Calculated properties

crystal, symmetry, method, result
Sc2HfZn, P4/mmm, r2SCAN meta-GGA, V/N 20.9 A^3/atom
CrCo2ZnN, P4/mmm, r2SCAN meta-GGA, average atomic basin volume of chromium from Bader analysis 10.0 Å³; average atomic basin volume of cobalt from Bader analysis 11.2 Å³; average atomic basin volume of zinc from Bader analysis 13.1 Å³; average atomic basin volume of nitrogen from Bader analysis 8.1 Å³
C5H8O5, C2, r²SCAN+rVV10, single-crystal elastic constant C46 0.5 GPa
La4CuGa, P21/m, r2SCAN meta-GGA, 450 nm reflectance 60 %; 550 nm reflectance 66 %; 633 nm reflectance 66 %; 650 nm reflectance 66 %
Sc2Ti2N3, C2/m, r2SCAN meta-GGA, real part of the relative permittivity at 633 nm 4.8; imaginary dielectric function ε2(633 nm) 14
Hf2ZrIn, P4/mmm, r2SCAN meta-GGA, Bader partial charge averaged over Hf sites 0.37 e; Bader partial charge averaged over Zr sites 0.61 e; Bader partial charge averaged over In sites -1.34 e
CuAl4, I4/m, r2SCAN meta-GGA, average atomic basin volume of copper from Bader analysis 16.8 Å³; average atomic basin volume of aluminum from Bader analysis 14.5 Å³
Nb4BBi2, I4/m, r2SCAN meta-GGA, interband ε2 averaged over 800–2500 nm 34
KNa2GdI6, C2, r²SCAN+rVV10, hull distance 21 meV atom⁻¹; E_coh 3.17 eV atom⁻¹; volumetric mass density 3.97 g cm⁻³; heat of formation with spin-orbit effects included -1.538 eV atom⁻¹
ZrTaS4, C2/m, r²SCAN+rVV10, bulk modulus 44 GPa
K2BiAlTe4, I-42m, r²SCAN+rVV10, calculated SOC-corrected minimum direct gap 1.24 eV
Sr2Pd3CuSi4, P-4m2, r2SCAN meta-GGA, Bader partial charge averaged over Sr sites 1.38 e; Bader partial charge averaged over Pd sites -1.03 e; Bader partial charge averaged over Cu sites -0.22 e; Bader partial charge averaged over Si sites 0.14 e
RbAu(SO4)2, C2/m, r²SCAN shifted to the HSE06 gap, photon energy hν at the 1 per micron onset of direct absorption 3.39 eV; calculated absorption onset relative to the band gap 0.42 eV; photon energy hν at the 10 per micron onset of direct absorption 3.42 eV; coefficient of direct absorption for 589 nm light 0.00 per μm; ideal PCE at 0.5 μm absorber thickness (direct transitions only) 2.1 %
Ca4BiAsBr2, P2/m, r²SCAN+rVV10, density of states effective mass for electrons 0.46 m₀; Nc at 300 K 7.7e+18 cm^-3; energy separation to the next conduction band 0.00 eV; hole mass 0.65 m₀; density of states effective mass of holes 1.3 m₀; effective valence band density of states (300 K) 3.6e+19 cm^-3
NbNi4Cu, F-43m, r2SCAN meta-GGA, CIE L* 80; a* 3; CIELAB b* -1; C*ab 4
C15H12BrNO, P21, r²SCAN+rVV10, C 2p orbital occupancy per atom 2.7; VBM-referenced center of mass of the occupied C 2p partial DOS -5.17 eV; H 1s orbital occupancy per atom 0.7; VBM-referenced center of mass of the occupied H 1s partial DOS -6.43 eV; O 2p orbital occupancy per atom 4.6; VBM-referenced center of mass of the occupied O 2p partial DOS -3.37 eV
Sr3Ag4Zn4, Immm, r2SCAN meta-GGA, Ag 4d orbital occupancy per atom 9.9; Ag 4d-band center vs. EF (occupied states) -5.06 eV; Zn 3d orbital occupancy per atom 10; Zn 3d-band center vs. EF (occupied states) -7.48 eV
TiMo, Pmmn, r2SCAN meta-GGA, V/N 16.1 A^3/atom
Nb6Mo5Cu, Immm, r2SCAN meta-GGA, density of states at the Fermi level 0.68 per eV per atom
MnCo2Sn3, Cmmm, r2SCAN meta-GGA, largest local spin moment inside an integration sphere 3.32 μB
Cs3Ag3Ta2S8, C2, r²SCAN+rVV10, shear modulus 9.4 GPa; modulus of elasticity 23.9 GPa; Poisson ratio (ν) 0.27; volumetric mass density 4.72 g cm⁻³; modulus of hydrostatic compression 14.9 GPa; A^U 1.5
Mg2TaPd9, P4/mmm, r2SCAN meta-GGA, average atomic basin volume of magnesium from Bader analysis 5.5 Å³; average atomic basin volume of tantalum from Bader analysis 12.6 Å³; average atomic basin volume of palladium from Bader analysis 17.7 Å³
TiPd7Cu4, P-3m1, r2SCAN meta-GGA, 3d-projected local density of states at the Fermi level per eV per titanium atom 1.04; 4d-projected local density of states at the Fermi level per eV per palladium atom 0.33; 3d-projected local density of states at the Fermi level per eV per copper atom 0.16
C10H16N2O8, P-1, r²SCAN+rVV10 shifted to the HSE06 gap, refractive index n at 7° from [010] (λ = 589 nm) 1.50; index of refraction at 11° to the a-axis for a wavelength of 589 nm 1.65; refractive index at 589 nm approximately along c* 1.92